Simulation summary

We ran r2SCAN meta-GGA on a Ca(La) center in LaVNiP2 [I-4m2, tetragonal] (1 of 5 replaced) and found that its unit cell dimension a is 3.852 Å, its c lattice constant is 11.64 Å, its avg. dopant–NN distance (16 neighbors) is 3.329 Å and its relative variation of the volume per atom is -0.699 %. When the (010) surface of La2SnO5 [Pbam] (9.7 Å film) is calculated with HISS, the computed lowest direct band-gap energy E_dir is 4.462 eV. We ran r2SCAN meta-GGA on Ca2ScOsO6 [P2_1/c, monoclinic] (remark: not the ground state) and found that its enthalpy of formation is -2.8 eV atom⁻¹. When Sr2InAuN2 [P4mm, tetragonal] is calculated with rMS-RPBEl, the density of states within about 0.4 eV of the Fermi energy is 0.697 states/eV per atom.